1. osmium contact to SiGe(110): DFT (r2SCAN) specific interfacial energy 1.25 J/m^2
2. Fm-3m Ag(110) on Pna21 BiInO3(100): r2SCAN+rVV10 (remark: this method failed a lab check: work of separation) ideal work of separation (W_sep) 0.967 J/m^2
3. Fd-3m germanium(110) with a Pm-3m rubidium germanium iodide (110) overlayer: r2SCAN+rVV10 with HSE06 band edges hole barrier from the film into the substrate 0.453 eV, electron barrier from the substrate into the film 0.140 eV
4. Fm-3m Cu(111) on Pm-3m LaAlO3(110), fit 2: r2SCAN+rVV10 shortest interatomic distance across the interface 2.06 Å, interface dipole Δ 1.23 eV
5. β-Al0.5Ga1.5O3/β-Al0.75In0.5Ga0.75O3 on β-Ga2O3(010): a dielectric-dependent hybrid + spin-orbit coupling (remark: this method failed a lab check: barrier for holes) hole barrier from the first layer into the second layer 0.0253 eV
6. I-42d copper indium sulfide (110) with a Pnma lanthanum gallate (100) overlayer: r2SCAN+rVV10 with HSE06 band edges hole barrier from the film into the substrate -2.79 eV, electron barrier from the substrate into the film 1.53 eV
7. tin contact to gallium phosphide (110): DFT (r2SCAN) specific interfacial energy 0.598 J/m^2
8. amorphous Ca0.5La0.5O1.07N0.12/4H-SiC interface: dielectric-dependent PBE0 (remark: a learned potential made the glass) calculated energy gap of the insulator 3.52 eV